First-principles data

compound	system	functional	remark	result
Ta(NMe2)5 adsorbed on bare Cu2O(111)	adsorbed without dissociation, 0.81/nm²	rev-vdW-DF2//r2SCAN+rVV10	not checked against measurements	ΔE_ads (negative means binding) -1.80 eV
Ti(NMe2)4 adsorbed on Si(110), with one H on each top Si atom	adsorbed without dissociation, 0.80/nm²	r2SCAN+rVV10	not checked against measurements	ΔE_ads (negative means binding) -0.56 eV
Co(iPr-amd)2 adsorbed on Si-terminated CoSi2(111) precovered with 4.0 CH3 per nm²	1.49 nm² cell, iPr-amd: N,N'-diisopropylacetamidinate	rev-vdW-DF2	this method missed its lab check on clean surfaces	binding energy to the surface (negative if bound) -1.31 eV
HfCp(NMe2)3 adsorbed on amorphous HfO2 with 6.7 F per nm²	adsorbed without dissociation, 0.84/nm²	rev-vdW-DF2//r2SCAN+rVV10	not checked against measurements; one small patch, and a learned potential made the glass; the surface is metastable, as it has a lower form	ΔE_ads (negative means binding) -1.77 eV
H2(ads) on Mo(110) with an initial acetylacetonate coverage of 2.3 per nm²	1.75 nm² cell, acac: acetylacetonate	r2SCAN+rVV10//rev-vdW-DF2	the same calculation in rev-vdW-DF2 missed its lab check on clean surfaces; the layer has a lower arrangement that the search missed	binding energy to the surface (negative if bound) -0.61 eV
CF4 adsorbed on bare In0.5Ga0.5As(110)	coverage 0.69 per nm², intact	ωB97M-V//r2SCAN+rVV10	the same calculation in r2SCAN+rVV10 missed its lab check; the alloy is an ordered stand-in	ΔE_ads (negative means binding) -0.25 eV
CH3 adsorbed on Al-terminated RuAl(100) precovered with 14.9 F per nm²	1.07 nm² cell	optB88-vdW//rev-vdW-DF2	the same calculation in rev-vdW-DF2 missed its lab check on clean surfaces; the surface itself rearranges	binding energy to the surface (negative if bound) -0.95 eV; adsorption energy relative to that on the clean surface (positive = destabilized) 1.44 eV
H2O(ads) on Ru(0001) at a preadsorbed TMM coverage of 2.9 nm⁻²	1.02 nm² cell, tmm: trimethylenemethane	rev-vdW-DF2	this method missed its lab check on clean surfaces	binding energy to the surface (negative if bound) -0.18 eV